{"formula": "hydroxylated α-cristobalite SiO2(101) (single silanols, 4.9 OH/nm²)", "case": "C atom (in a molecule with no bond to the surface; bonded to 3 H and C; one of 3 alike) of intact adsorbed NEt3, coverage 0.61 per nm²", "xc": "PBEsol ΔSCF on r²SCAN+rVV10 geometries", "remark": "its lab check passed, but had no case like this", "C 1s core ionization energy (relative to the vacuum level of the surface with no adsorbate, calibrated using one experimental peak) [eV]": 290.36}